Simulation summary

[r²SCAN] HgP2 [P43212], (001) surface, 14.7 Å film: surface energy γ = 0.4 J/m2
[LDA] Ge2SbS3 [P21/m], sheet, 2 layers: calculated bandgap = 0.0 eV
[r²SCAN] (0 1 0) monoclinic La2PdIn2 surface [No. 12], 6.0 Å slab: D(E) averaged from about 0.2 eV below to about 0.2 eV above EF = 0.730 states/eV per atom
[MS0] tetragonal ordered La4As2.5P0.5 [No. 82], potassium substitutional on lanthanum (9-fold site), 1/16 substitution: D(E) averaged from about 0.4 eV below to about 0.4 eV above EF = 0.752 states/eV per atom